DFT results

At the harmonic transition-state theory on optB88-vdW//rev-vdW-DF2 level, the reaction NH3* → NH2* + H* on Ru(0001) precovered with 1.3 dmpd per nm² (1.59 nm² cell, dmpd: 2,4-dimethylpentadienyl) (remark: the same calculation in rev-vdW-DF2 missed its lab check on clean surfaces' barriers; any barrier to entering the layer is left out) shows a log10 of the reaction probability per collision from the gas (300 °C, if the layer doesn't block it) of -3.9.

According to harmonic transition-state theory on RPBE//rev-vdW-DF2, the decomposition of surface-bound MoO2Br2 to surface-bound MoOBr2 and O on Mo(110) already carrying 6.2 O adatoms per nm² (in-plane cell area 1.12 nm²) (remark: the layer rearranges into a higher form than its reference, and a lower one may exist; may be too fast, as any rise to the separated fragments isn't counted) has a log10 of the reaction probability per collision from the gas (300 °C, if the layer doesn't block it) of 0.0.

At the harmonic transition-state theory on rev-vdW-DF2 level, the reaction AlH(CH3)2* → AlH(CH3)* + CH3* on Al-terminated θ-CuAl2(001) precovered with 21.9 Cu per nm² (1.46 nm² cell) (remark: this method missed its lab check on clean surfaces' barriers; the layer has a lower arrangement that the search missed; the surface itself rearranges; counts from the reactant's rearranged layer; the top may be too high, as its layer is in a higher form than the reactant's; the layer is metastable) shows a log10 of the reaction probability per collision from the gas (300 °C) of 0.0.

According to harmonic transition-state theory on rev-vdW-DF2, the reaction CH3CH2OH* → CH3CHOH* + H* on Rh(111) precovered with 9.9 CO per nm² (1.01 nm² cell) (remark: this method missed its lab check on clean surfaces' barriers; the barrier may be too high, as the path starts above the reactants' lowest state; the barrier may be too low, as DFT didn't follow the whole path; any barrier to entering the layer is left out) has a log10 of the reaction probability per collision from the gas (300 °C, if the layer doesn't block it) of -2.9.

At the harmonic transition-state theory on rev-vdW-DF2 level, Si2H6* → SiH3SiH2* + H* on O-precovered, Si-terminated tetragonal MoSi2(112) (7.3 O/nm²) (in-plane cell area 1.24 nm²) (remark: this method missed its lab check on clean surfaces' barriers; the layer has a lower arrangement that the search missed; the surface itself rearranges; counts from the reactant's rearranged layer; may include a further rebuilding of the surface; a lower path may have been missed; any barrier to entering the layer is left out) shows a log10 of the reaction probability per collision from the gas (300 °C, if the layer doesn't block it) of -2.0.